DFT results

At the r²SCAN+U level, orthorhombic CuO$_{4}$VZn (#74) shows a density of 5.50 g/cm³ and an energy above competing phases of 52 meV/atom. At the DFT (r2SCAN) level, monoclinic B$_{4}$CoFeMnNi (#6) shows a density of 7.04 g/cm³, a cohesive energy of 5.53 eV/atom and a states at Fermi level of 0.338 per eV per atom. At the r²SCAN+rVV10 level, trigonal ordered Ga$_{0.2}$Al$_{0.8}$As (#156) shows a density of 4.04 g/cm³, an energy above competing phases of 3 meV/atom and a cohesive energy of 3.90 eV/atom. According to DFT (PBEsol), TaOBr3 (P21/m) has a density of 4.31 g/cm³ and an energy above competing phases of -5 meV/atom. At the DFT (r2SCAN) level, Ga2AlO4 (R3m) shows a density of 4.88 g/cm³, an energy above competing phases of 59 meV/atom and a cohesive energy of 5.32 eV/atom. According to DFT (r2SCAN), rhombohedral Al$_{3}$B$_{5}$ (#166) has a density of 3.12 g/cm³, an energy above competing phases of 29 meV/atom, a cohesive energy of 5.25 eV/atom and a states at Fermi level of 0.13 per eV per atom. According to DFT (r2SCAN), rhombohedral Ge$_{5}$MnSeTe$_{6}$ (#160) has a density of 5.91 g/cm³, an energy above competing phases of 48 meV/atom, a cohesive energy of 3.13 eV/atom and a states at Fermi level of 0.25 per eV per atom. According to DFT (PBEsol), ZrN (P-3m1) has a density of 7.41 g/cm³, an energy above competing phases of 37 meV/atom and a states at Fermi level of 0.28 per eV per atom. Experimentally, ZrN (fcc, Fm-3m) has a density of 7.09 g/cm³. According to DFT (r2SCAN), HfTa5C5 (C2/m) has a density of 14.22 g/cm³, an energy above competing phases of 32 meV/atom, a cohesive energy of 8.42 eV/atom and a states at Fermi level of 0.28 per eV per atom. At the DFT (r2SCAN) level, monoclinic B$_{4}$NiRuTa$_{2}$ (#8) shows a density of 11.50 g/cm³, a cohesive energy of 6.98 eV/atom and a states at Fermi level of 0.428 per eV per atom. At the DFT (r2SCAN) level, cubic S$_{2}$Si (#217) shows a density of 1.86 g/cm³, an energy above competing phases of 38 meV/atom and a cohesive energy of 4.25 eV/atom. Measurements on S2Si (Ibam) find a cohesive energy of 4.21 eV per atom (heats of formation). Measurements on S2Si (orthorhombic, Ibam) find a density of 2.02 g/cm³. At the DFT (r2SCAN) level, Hf2B2N (R-3m) shows a density of 12.32 g/cm³, an energy above competing phases of 19 meV/atom, a cohesive energy of 7.37 eV/atom and a states at Fermi level of 0.13 per eV per atom. At the r²SCAN+rVV10 level, trigonal F$_{6}$N$_{2}$O$_{2}$Ti (#164) shows a density of 2.63 g/cm³, an energy above competing phases of 12 meV/atom and a cohesive energy of 4.28 eV/atom. At the r²SCAN+rVV10 level, MnGe4Te2 (P-3m1) shows a density of 5.56 g/cm³, an energy above competing phases of 56 meV/atom, a cohesive energy of 3.66 eV/atom and a states at Fermi level of 0.14 per eV per atom. At the DFT (PBEsol) level, monoclinic ordered Cu$_{2}$Mg$_{0.5}$Zn$_{0.5}$GeO$_{4}$ (#10) shows a density of 5.85 g/cm³ and an energy above competing phases of 36 meV/atom. According to r²SCAN+rVV10, PtGaSe3 (P-3m1) has a density of 7.32 g/cm³, an energy above competing phases of 36 meV/atom and a cohesive energy of 3.98 eV/atom.